Calculated properties

| crystal | symmetry | system | functional | transition level ε(+/2+) measured from the VBM [eV] | transition level ε(+/2+) measured down from the CBM [eV] | transition level ε(0/+) measured from the VBM [eV] | transition level ε(0/+) measured down from the CBM [eV] | transition level ε(−/0) measured from the VBM [eV] | transition level ε(−/0) measured down from the CBM [eV] |
|---|---|---|---|---|---|---|---|---|---|
| Zn3BeSe4 | P-43m | antisite Zn on the Se sublattice (Zn_Se) | HSE | 1.45 | 1.53 | 1.64 | 1.35 | 2.36 | 0.62 |